Computed values

Task: estimate the GGA-PBEsol result for molybdenum interstitial migration in 3C-SiC (space group No. 216) (path: the lowest for long-range travel, charge 0) (remark: not checked against measurements).
Answer: migration barrier 2.15 eV, migration volume (positive if pressure raises the barrier) 0.5 Å³, slope of the migration barrier with tensile biaxial strain in the (001) plane (minimum over orientations) -12 meV/%, slope of the migration barrier with tensile biaxial strain in the (001) plane (maximum over orientations) -5 meV/%, slope of the migration barrier with tensile strain under uniaxial stress along [110] (minimum over orientations) -58 meV/% and slope of the migration barrier with tensile strain under uniaxial stress along [110] (maximum over orientations) 45 meV/%

Q: What does HSE06 give for a technetium-for-aluminum substitution (Tc_Al) in sapphire (Al₂O₃) (charge -1, spin 1/2, about C3 symmetry, nucleus: Al with 6 O at 1.85 to 2.00 Å, 3.54 Å from the atom with the most spin, mean of 3 alike) (remark: the isotropic part lacks core polarization)?
A: The principal ²⁷Al hyperfine value (smallest in size) is 2.99 MHz, the principal ²⁷Al hyperfine value (middle in size) is 3.12 MHz and the principal ²⁷Al hyperfine value (largest in size) is 5.02 MHz.

Task: estimate the HSE06 on r2SCAN geometries result for an O atom (bonded to 2 Ga and 1 Zn; 3.59 Å from the defect) at interstitial H (charge -1; as H on metal; nearest metals Ga at 1.7 Å, Zn at 1.9 Å, Zn at 2.6 Å, Ga at 3.1 Å and Ga at 3.3 Å) in amorphous InGaZnO_x (In/Ga/Zn molar ratio 1/4/1) (remark: such values missed their lab check; a learned potential made the glass; usually not the lowest form at this charge).
Answer: quadrupole coupling C_Q of ¹⁷O 4.96 MHz

Task: estimate the LDA result for polar orthorhombic (Pca21) ZrO2 with Nd on 6.25% of the cation sites and compensating vacancies on 1.56% of the O sites (clamped to the polar phase's (001) plane at -2% biaxial strain, in its own lowest orientation, one quasi-random Zr30Nd2O63 cell) (remark: not checked against measurements).
Answer: shortest edge of the pseudocubic cell 4.938 Å, middle edge of the pseudocubic cell 5.129 Å and longest edge of the pseudocubic cell 5.258 Å

Task: estimate the r2SCAN + T-matrix and Boltzmann transport result for a cobalt-for-germanium substitution (Co_Ge) in zinc-blende Ge₀.₅Si₀.₅ (ordered cell, neutral defect with 1 unpaired spin, defect density 1e20 cm⁻³) (remark: this method missed its lab check; leaves out scattering by the defect's spin or reorientation; rough, as its electronic state depends on the k-points; the real, disordered material conducts heat much less well).
Answer: reduction of the lattice thermal conductivity at 300 K 74 % and added thermal resistivity at 300 K 23 m K/kW

Task: estimate the rev-vdW-DF2 result for an ordered monolayer of the sulfonic acid C6H6O3S (R-SO3H → RSO3* + H*, R = phenyl, H* on a surface anion) on bare tetragonal SrTiO3(001), SrO-ended (surface density 3.3 molecules per nm², 1 in each cell) (remark: this kind of calculation missed its lab check).
Answer: monolayer thickness (from the uncoated surface's top atom to the molecules', not counting H) 6.9 Å

Task: estimate the r²SCAN result for an ordered alloy with Be substituting for 1 of 8 In atoms in InP (space group No. 216) (In₇BeP₈ (F4̄3m), uncharged cell).
Answer: mean lattice constant a (of the host's cell) 5.789 Å

Q: What does rev-vdW-DF2 give for the band of the N-H stretch of hydrogen-bonded NH2 bonded to Si (one mode per cell) at the reacting site before the step N-HfCl(NH2)2* + NH3 → N-Hf(NH2)3* + HCl (earlier: HfCl4 binds at N-H and loses Cl as HCl, then NH3 replaces the grafted group's Cl with NH2, releasing HCl (twice)) on β-Si₃N₄(0001) with NH₂ and NH coverages of 6.0 and 6.0 nm⁻² (cell area 1.5 nm²) (remark: not checked against measurements)?
A: The infrared intensity (per cell, field normal to the surface) is 27 km/mol.

Q: What does PBEsol ΔSCF on r2SCAN+rVV10 geometries give for an F atom (bonded to Ga of the surface; one of 2 alike) of reacted SF6 (split into F3S (with no bond to the surface) and 3 × F (on Ga)) on clean GaAs(110) slab (coverage 0.74 × 10¹⁴ cm⁻²) (remark: not checked against measurements; other products may be lower)?
A: The core-level F 1s binding-energy shift (relative to F bonded to S in gaseous SF6) is -5.36 eV.

Q: What does GGA-PBEsol give for NbC (space group Fm-3m) (in tension along [100], other stresses relaxed) (remark: the same calculation in r2SCAN missed its lab check; in r2SCAN an instability sets in before the peak)?
A: The ideal tensile strength (first peak of the true stress) is 43.1 GPa.

Task: estimate the r²SCAN result for a Zn atom (bonded to 4 O; 3.63 Å from the defect) at an O vacancy (charge +2; the missing O was bonded to 2 Ga and 1 Zn; nearest metals Ga at 1.9 Å, Zn at 2.0 Å, Ga at 2.7 Å, Ga at 3.3 Å and Zn at 3.4 Å) in amorphous Ga-Zn-O with Ga:Zn = 1:1 (remark: not checked against measurements; a learned potential made the glass; without the cell's charged background, about 0.2 eV higher per unit of positive charge; with the core hole its sign may differ).
Answer: initial-state Zn 1s binding-energy shift (relative to its element's mean in the defect-free film) -0.27 eV and initial-state Zn 1s binding-energy shift (relative to the same atom without the defect) -0.38 eV

Task: estimate the rev-vdW-DF2 result for an ordered monolayer of the silanetriol C18H40O3Si (O-H* + R-Si(OH)3 → O-Si(OH)2R* + H2O, R = octadecyl) on hydroxylated rutile SnO2(110), with 4.7 terminal OH and 4.7 bridging OH per nm² (remark: this kind of calculation missed its lab check; sensitive to the slab's thickness; the silanes aren't cross-linked).
Answer: packing density with the lowest energy per molecule (out of 3.11 and 4.66) 3.11 molecules/nm²

Task: estimate the HSE06 result for the scandium–fluorine complex (Sc_Hf–F_O) in baddeleyite-type HfO₂ (charge -1, spin 1/2, on the O site with 3 Hf at a mean 2.08 Å, about C1 symmetry, nucleus: Hf with 6 O at 2.07 to 2.28 Å and 1 F at 2.19 Å, with the most spin) (remark: hardly checked against measurements for such a metal; the orbital term is left out, and may be large; the isotropic part lacks core polarization).
Answer: isotropic ¹⁷⁷Hf hyperfine coupling a -14.1 MHz and axial ¹⁷⁷Hf hyperfine coupling b (A∥ = a + 2b) 7.13 MHz

Task: estimate the transition-state theory with Eckart tunneling on PW6B95-D3(BJ)//ωB97X-D3(BJ) result for the gas-phase formation of VO(CH₃O)Cl₂ and HCl from VOCl₃ and CH₃OH by protonolysis (remark: the same calculation in ωB97M-V missed its lab check on rates).
Answer: log10 of the rate constant in cm³ molecule⁻¹ s⁻¹ (100 °C, high-pressure limit) -19.8, log10 of the rate constant in cm³ molecule⁻¹ s⁻¹ (200 °C, high-pressure limit) -18.6, log10 of the rate constant in cm³ molecule⁻¹ s⁻¹ (300 °C, high-pressure limit) -17.8 and log10 of the rate constant in cm³ molecule⁻¹ s⁻¹ (400 °C, high-pressure limit) -17.2

Task: estimate the transition-state theory on RPBE with PBEsol's prefactor result for a single nickel atom on the (100) face of molybdenum (remark: the same calculation in r2SCAN+rVV10 missed its lab check on barriers; probably depends on the cell's size; the prefactor is assumed, and may be tenfold off).
Answer: rate per path of exchange with a surface atom (25 °C) 8.1e-06 s⁻¹, rate per path of exchange with a surface atom (100 °C) 0.028 s⁻¹, rate per path of exchange with a surface atom (250 °C) 320 s⁻¹ and rate per path of exchange with a surface atom (400 °C) 55000 s⁻¹

Q: What does rev-vdW-DF2 give for the band of the bend of NH bonded to N and Ru (mixed with the twist of NH2 bonded to N and Ru; the higher in wavenumber of 2 such; one mode per cell) at the reacting site after the step O-Ru(EtCp)* + N2H4 → O-Ru(NHNH2)* + EtCpH (earlier: Ru(EtCp)(dmpd) binds at O-H and loses dmpd as Hdmpd; dmpd = 2,4-dimethylpentadienyl) on α-cristobalite SiO2(101) with 4.9 single silanols per nm² (1.6 nm² cell) (remark: not checked against measurements; the product may have lower forms)?
A: The infrared intensity (per cell, field normal to the surface) is 6.6 km/mol.

Q: What does HSE06 on r2SCAN geometries give for an O atom (bonded to 3 In and 1 Zn; 2.83 Å from the defect) at an O vacancy holding one H (charge -1; as H on metal; the missing O was bonded to 4 In; nearest metals In at 2.0 Å, In at 2.5 Å, In at 2.5 Å, Ga at 2.7 Å and In at 3.2 Å) in amorphous InGaZnO_x (In/Ga/Zn molar ratio 10/1/1) (remark: such values missed their lab check; a learned potential made the glass; it may ionize in a larger cell; metals trap two of the electrons, and in HSE06 such forms are almost never as stable as charge +1; includes a lasting rearrangement of the glass)?
A: The quadrupole coupling C_Q of ¹⁷O is 5.76 MHz.

Task: estimate the r²SCAN result for a Ga atom (bonded to 4 O; 3.42 Å from the defect) at an O vacancy (charge 0; the missing O was bonded to 3 Ga; nearest metals Ga at 1.5 Å, Ga at 1.6 Å, Ga at 2.1 Å, Ga at 3.3 Å and Ga at 3.4 Å) in amorphous In-Ga-O with In:Ga = 1:5 (remark: such values missed their lab check; a learned potential made the glass).
Answer: quadrupole coupling C_Q of ⁷¹Ga -20.0 MHz and field-gradient asymmetry η 0.57

Q: What does r²SCAN give for HfO₂:(Al,H) in the polar Pca2₁ phase, 3.12% cation-site Al and 1.56% anion-site H (stress-free boundary conditions, one quasirandom Hf₃₁AlO₆₃H simulation cell, whole-cell polarization switching that swaps polar and spacer layers) (remark: not checked against measurements)?
A: The energy of the reversed state relative to the start, with the dopants left in place is 18.1 meV per formula unit and the spontaneous polarization (half the charge switched along c) is 49.3 μC/cm².

Task: estimate the HSE06+D3(BJ) result for an O vacancy with added N near the interface of amorphous HfO₂ on monolayer WS₂ (1.1 Å from interface 1 on the amorphous HfO₂ side) (remark: one site in one model).
Answer: net spin moment (charge state +1) 0.00 μB, length of the N atom's shortest bond, to S (charge state +1) 1.554 Å and intrinsic atomic orbital (IAO) charge of the N atom (charge state +1) -1.02 e

Q: What does ωB97M-V//r2SCAN+rVV10 give for WF₆ adsorbed on hydroxyl-terminated MgO(111) with 13.1 bridging OH groups per nm² (molecularly adsorbed at 1.09 per nm²) (remark: not checked against measurements; at best metastable, as a reacted form is lower in r2SCAN+rVV10; a bond of the surface opens)?
A: The adsorption energy (negative if bound) is -1.81 eV.

Q: What does r²SCAN give for an O atom (bonded to 1 Ga and 3 Zn; 2.80 Å from the defect) at an O vacancy holding one H (charge +1; as H on metal; the missing O was bonded to 1 Ga and 3 Zn; nearest metals Ga at 1.7 Å, Zn at 2.0 Å, Zn at 2.3 Å, Zn at 2.4 Å and Zn at 3.4 Å) in amorphous Ga-Zn-O with Ga:Zn = 1:5 (remark: not checked against measurements; a learned potential made the glass; without the cell's charged background, about 0.2 eV higher per unit of positive charge; with the core hole its sign may differ)?
A: The initial-state O 1s binding-energy shift (relative to its element's mean in the defect-free film) is -0.09 eV and the initial-state O 1s binding-energy shift (relative to the same atom without the defect) is 0.19 eV.

Task: estimate the PBE0-D3(BJ)//ωB97X-D3(BJ) result for the gas-phase dissociative ionization e⁻ + Co(CO)2(NO)(NMe3) → Co(CO)2(NO)⁺ + NMe3 + 2 e⁻ (remark: not checked against measurements).
Answer: thermochemical threshold energy at 0 K 8.67 eV

Task: estimate the LDA result for Ca and Ge co-doped wurtzite AlN (25% and 25% of cation sites, respectively) (stress-free, single Al₂₄Ca₁₂Ge₁₂N₄₈ special quasirandom structure, collective polarization reversal through the hexagonal-BN-like intermediate) (remark: the same calculation in r2SCAN+rVV10 missed its lab check; real films switch at far lower fields).
Answer: intrinsic coercive field from the path's steepest slope (forward) 30.6 MV/cm and intrinsic coercive field from the path's steepest slope (backward) 28.3 MV/cm